BeSnAsP in Cc, Ge on As's site
functional: the study of a defect (r²SCAN, against HSE06's band edges)
ΔH$_f$ of the defect at E$_F$ = E$_{VBM}$ + E$_g$/2 in its most favorable growth limit: 0.92 eV

Ag2InBSe4 in I-4
functional: HSE06 with spin-orbit coupling where it matters, at 300 K
m*$_{DOS}$,h (HSE06): 1.85 m_e

Ba$_3$Sr$_4$O$_7$ in R$\bar{3}$m
functional: DFT-r2SCAN
stabilisation energy of the self-trapped hole relative to the delocalised hole: 0.46 eV
STH level depth: 1.35 eV
O-centered hole polaron level depth: 1.35 eV

Na2Sm2Ti3O10 in I4/mmm
functional: DFT-r2SCAN
mass density: 5.26 g/cc
formation energy with respect to competing phases: 46 meV per atom

GeC$_6$P$_2$H$_{18}$Cl$_4$(100) surface in P2$_1$/c
functional: r²SCAN+rVV10
valence band maximum below the vacuum level: 6.35 eV

Ca$_7$Cu$_{16}$MgS$_{16}$ in P$\bar{3}$m1
functional: r²SCANh
formation energy from the elements: -1.11 eV/atom

Nb2B3 in Cmcm, (010) surface
functional: the study of adsorption in HSE06 (starting from r²SCAN's structures)
DFT-HSE06 adsorption energy of atomic hydrogen: -0.958 eV

Tl$_2$ZrS$_3$ in P2$_1$/m
functional: r²SCAN+rVV10
shear modulus G: 19 GPa
Young's modulus: 49 GPa